Calculated properties

Task: estimate the PBEsol ΔSCF on r²SCAN+rVV10 geometries result for a surface Co atom (bonded to 9 Co, and to Ru of the adsorbate; 0.1 Å above the adsorbate-free surface's top heavy atom; one of 2 alike) beside intact adsorbed (benzene)(1,3-cyclohexadiene)ruthenium on Co(0001) (clean surface) (at a coverage of 1.19/nm²) (remark: its lab check passed, but had no case like this; partly dissociated, with a bond stretched by over 18%; about the mean of a spin-split line).
Answer: ΔBE(Co 2p3/2) vs. the substrate peak -0.14 eV

Task: estimate the RPBE ΔSCF on r²SCAN+rVV10 geometries result for a Co atom (in C5H5Co; bonded to 5 C, and to 4 W of the surface) of the adsorbed product of the step Co(C5H5)(CO)* → Co(C5H5)* + CO* (earlier: CoCp(CO)2 dissociates at its bond to CO) on W(110) (clean surface) (at a coverage of 0.88/nm²) (remark: not checked against measurements; the product may have lower forms; less sure for a transition metal in a compound).
Answer: core-level Co 2p3/2 binding-energy shift (relative to Co bonded to 7 C in gaseous CoCp(CO)2, after adding the adsorbate-free surface's work function) -2.89 eV

Q: What does HSE06 ΔSCF on r²SCAN+rVV10 geometries give for a Co atom (bonded to 4 C and Co) of intact adsorbed dicobalt hexacarbonyl tert-butylacetylene on clean β-Si$_{3}$N$_{4}$(0001) surface (at a coverage of 0.67/nm²) (remark: not checked against measurements; the surface is metastable, as it has a lower form; partly dissociated, with a bond stretched by over 18%; at best metastable, as a reacted form is lower; a bond of the surface opens; less sure for a transition metal in a compound)?
A: The core-level Co 2p3/2 binding-energy shift (relative to Co bonded to 5 C and Co in gaseous CCTBA) is -0.26 eV.

Q: What does RPBE ΔSCF on r²SCAN+rVV10 geometries give for a surface Co atom (bonded to 6 Si, and to O and W of the adsorbate; 0.5 Å below the adsorbate-free surface's top heavy atom) beside reacted WOCl4 (split into Cl2OW (on Co and Si), Cl (on Si) and Cl (on Co and Si)) on bare CoSi2(111), ending in a Si-Co-Si trilayer (coverage 0.91 per nm²) (remark: its lab check passed, but had no case like this; other products may be lower)?
A: The ΔBE(Co 2p3/2) vs. the substrate peak is -0.22 eV.

Q: What does RPBE ΔSCF on r²SCAN+rVV10 geometries give for a Co atom (in C11H10Co2O5; bonded to 4 C, and to 3 Al of the surface) of the adsorbed product of the step CCTBA → CO* + C11H10Co2O5* (CCTBA dissociates at its Co-C bond) on Al(111) (clean surface) (at a coverage of 0.91/nm²) (remark: not checked against measurements; the product may have lower forms; less sure for a transition metal in a compound)?
A: The core-level Co 2p3/2 binding-energy shift (relative to Co bonded to 5 C and Co in gaseous CCTBA, after adding the adsorbate-free surface's work function) is -3.04 eV.